Q: What does HSE06 give for Au on Si's site next to In on Si's site in diamond cubic Si (Fd-3m) (net spin 1 μB at charge +1 and 2 μB at charge 0) (remark: the spin is unsure; such energies were too low in their lab check)?
A: The vertical photoluminescence energy for electron capture at charge +1 is 0.85 eV, the vertical absorption energy for exciting an electron from the defect at charge 0 to the conduction band is 1.00 eV, the Eem for hole capture at q = 0 (vertical, if radiative) is 0.14 eV and the vertical valence-band-to-defect transition energy, initial charge +1 is 0.29 eV.

Task: estimate the HISS result for Mo_C in diamond (carbon) (net spin 0 μB at charge +2 and 1 μB at charge +1) (remark: such values missed their lab check).
Answer: vertical photoluminescence energy for electron capture at charge +2 5.10 eV and vertical valence-band-to-defect transition energy, initial charge +2 0.92 eV